We ran HSE on BaSrNiH₄ (Cmcm, orthorhombic) and found that its mixing energy relative to Sr₂NiH₄ and Ba₂NiH₄ in the I4/mmm structure is 7.739 meV/atom.